r2SCAN meta-GGA gives a neutral vacant H site (VH) (site 2 of 5) in triclinic InNH5OF4 [P-1, #2] (relative to the pure elements, supercell of 24 atoms) an E_form of 3.40 eV. DFT (PBEsol) predicts that a neutral vanadium-on-Ti antisite defect in tetragonal TiV5Sb2 [P-4m2, #115] (relative to the pure elements, supercell of 32 atoms) has an E_form of 0.09 eV. vdW-DF2 gives a neutral Sr vacancy in Sr2IrN2 [I4/mmm] (25-atom cell, from the pure elements) (remark: doubtful: it includes the strain energy of another functional's geometry) an E_form of 2.81 eV. DFT (PBEsol) predicts that a neutral Cu-on-Ag antisite (site 2 of 4) in Ag7Cu2 [C2/m] (27-atom cell, Cu-rich) has an E_form of 0.29 eV. r2SCAN meta-GGA gives a neutral vacant Pd site (Va_{Pd}) in rhombohedral V2Pd2C [R-3m, #166] (relative to the pure elements, supercell of 35 atoms) an E_form of 2.11 eV. mBEEF gives a neutral S-on-Ge antisite defect (SGe) in tetragonal Sr4GeS5 [I4, #79] (relative to the pure elements, supercell of 40 atoms) (remark: doubtful: it includes the strain energy of another functional's geometry) an E_form of 2.05 eV. DFT (PBEsol) predicts that a neutral Sn-on-Pb antisite defect (SnPb) (site 1 of 2) in orthorhombic SnPbS2 [Pmmm, #47] (relative to the pure elements, supercell of 24 atoms) has an E_form of 0.19 eV. AM05 predicts that a neutral vacant Ce site (VCe) in tetragonal CeRu2Ge2 [I4/mmm, #139] (relative to the pure elements, supercell of 25 atoms) (remark: doubtful: it includes the strain energy of another functional's geometry) has an E_form of 4.70 eV. DFT (PBEsol) predicts that a neutral vacant Pd site (VPd) (site 4 of 4) in tetragonal Pd9In2Sb [P4/mmm, #123] (relative to the pure elements, supercell of 24 atoms) has an E_form of 1.13 eV. r2SCAN meta-GGA predicts that a neutral Au-on-Ge antisite defect (AuGe) (4-fold site) in tetragonal Ba2Au5Ge3 [P-4m2, #115] (relative to the pure elements, supercell of 30 atoms) has an E_form of -0.37 eV. PET-OMat-S+D3(BJ) (machine-learned potential) predicts that a neutral As-on-P antisite defect (AsP) (site 3 of 3) in orthorhombic Al8P6AsSb [Amm2, #38] (relative to the pure elements, supercell of 32 atoms) has an E_form of 0.29 eV. PET-OMAD-S (machine-learned potential) predicts that a neutral vacant Pd site (VPd) in tetragonal RuPt6Pd [P4/mmm, #123] (relative to the pure elements, supercell of 32 atoms) has an E_form of 1.16 eV. PET-MAD-S 1.6 (machine-learned potential) gives a neutral Sb-on-Pd antisite defect (SbPd) (12-fold site) in trigonal Pd6Sb2P [P31m, #157] (relative to the pure elements, supercell of 27 atoms) an E_form of 1.93 eV. PET-OMAD-S (machine-learned potential) gives a neutral vacant Se site (VSe) (site 3 of 3) in orthorhombic Ba2Se3 [Cmc2_1, #36] (30-atom simulation cell, Se-rich chemical potentials) an E_form of 0.36 eV. DFT (PBEsol) gives a neutral vacant Ni site (VNi) (11-fold site) in tetragonal FeNi5P [P4/mmm, #123] (relative to the pure elements, supercell of 28 atoms) an E_form of 1.60 eV. DFT (PBEsol) predicts that a neutral K vacancy in K2TiRuO6 [Fm-3m] (40-atom cell, from the pure elements) has an E_form of 3.79 eV. PET-OMAD-S (machine-learned potential) predicts that a neutral vacant Se site (VSe) (site 2 of 2) in monoclinic Y6SiAs2Se3 [C2/m, #12] (relative to the pure elements, supercell of 36 atoms) has an E_form of 4.49 eV. PET-OMAD-S (machine-learned potential) gives a neutral Ta vacancy (15-fold site) in Ta4Al3 [P6/mmm] (28-atom cell, Al-rich) an E_form of 2.95 eV. DFT (PBEsol) gives a neutral Nb vacancy in TiNbMo2N4 [P-6m2] (32-atom cell, from the pure elements) an E_form of 4.10 eV. r2SCAN+SOC predicts that a neutral vacant Zr site (VZr) (site 3 of 3) in trigonal Hf3Zr3C2N4 [P3m1, #156] (relative to the pure elements, supercell of 36 atoms) (remark: doubtful: it includes the strain energy of another functional's geometry) has an E_form of 4.78 eV. r2SCAN meta-GGA gives a neutral vacant Ti site (VTi) (site 2 of 2) in tetragonal Ti4AgAl5 [P4/mmm, #123] (relative to the pure elements, supercell of 40 atoms) an E_form of 1.90 eV. PET-OMat-S (machine-learned potential) predicts that a neutral vacant S site (VS) (site 2 of 3) in monoclinic Zn6S5Se [C2, #5] (relative to the pure elements, supercell of 36 atoms) has an E_form of 3.56 eV. DFT (PBEsol) gives a neutral vacant Mo site (VMo) in cubic Ta3Mo [Fm-3m, #225] (32-atom simulation cell, Ta-rich chemical potentials) an E_form of 3.51 eV. MACE-MPA-0 (machine-learned potential) predicts that a neutral N-on-P antisite defect (NP) in monoclinic In3N2P [Cc, #9] (relative to the pure elements, supercell of 36 atoms) has an E_form of 0.56 eV. DFT-LDA predicts that a neutral vacant Ag site (VAg) in rhombohedral Sc4Ag2ZnAl [R-3m, #166] (relative to the pure elements, supercell of 32 atoms) (remark: doubtful: it includes the strain energy of another functional's geometry) has an E_form of 1.82 eV. HSE06 hybrid DFT gives a neutral Y-on-Ag antisite defect (YAg) in orthorhombic BaYAgSSe2 [Cmcm, #63] (relative to the pure elements, supercell of 36 atoms) (remark: doubtful: it includes the strain energy of another functional's geometry) an E_form of 0.04 eV. DFT (PBEsol) predicts that a neutral vacant Mn site (VMn) (site 1 of 2) in rhombohedral YMn2Si [R3m, #160] (relative to the pure elements, supercell of 32 atoms) has an E_form of 1.48 eV. OFR2 gives a neutral native Rb interstitial (Rb_{i}) in tetragonal RbAuC2 [P4/mmm, #123] (relative to the pure elements, supercell of 32 atoms) (remark: doubtful: it includes the strain energy of another functional's geometry) an E_form of -0.21 eV. TPSS gives a neutral vacant As site (VAs) in rhombohedral Ga2NAs [R3m, #160] (relative to the pure elements, supercell of 28 atoms) (remark: doubtful: it includes the strain energy of another functional's geometry) an E_form of -0.06 eV. TM gives a neutral vacant W site (VW) (site 1 of 4) in trigonal Ta2W4CN5 [P3m1, #156] (relative to the pure elements, supercell of 48 atoms) (remark: doubtful: it includes the strain energy of another functional's geometry) an E_form of 1.33 eV. DFT (PBEsol) predicts that neutral interstitial H (H_{i}) in rhombohedral Ti5C3P2 [R-3m, #166] (relative to the pure elements, supercell of 40 atoms) has an E_form of 0.44 eV. HSE06 hybrid DFT predicts that a neutral As vacancy (site 1 of 2) in Ga8P3As3Sb2 [Amm2] (32-atom cell, from the pure elements) (remark: doubtful: it includes the strain energy of another functional's geometry) has an E_form of 3.16 eV.